{"formula": "C10H24AlN3", "sg": "#2", "xc": "r²SCAN+rVV10", "C 2p PDOS per atom integrated over occupied states": 3.2, "mean energy of the filled carbon 2p states measured from the valence band edge [eV]": -4.94}
{"formula": "Ir2Cd3H12", "sg": "#1", "xc": "r²SCAN+SOC", "energy separation of the spin-split valence bands [meV]": 35, "valence-band spin-splitting constant [eV Å]": 0.30, "conduction-electron spin splitting [meV]": 13, "conduction band spin splitting parameter α_c [eV Å]": 0.10}